Simulation summary

r2SCAN+rVV10 predicts that a homoepitaxial Mo adatom at a close-packed step of Mo(110), W solute atoms sitting in every other site of the step edge (remark: the slab's magnetism may be an artefact; the added element's arrangement is assumed) has a nearest-neighbour distance to Mo at the foot of the step of 2.39 Å, a Bader partial charge at the base of the step of -0.12 e and a Hirshfeld local magnetic moment magnitude at the bottom of the step of 0.01 Bohr magnetons.